Calculated properties

| Formula | Space group | Case | Theory | Remark | Formation energy [eV] |
|---|---|---|---|---|---|
| PbSnSeTe | P2/m | neutral Sn-site vacancy (V_Sn), 32-atom supercell, referenced to the pure elements | HSE06 | doubtful: it includes the strain energy of another functional's geometry | 1.02 |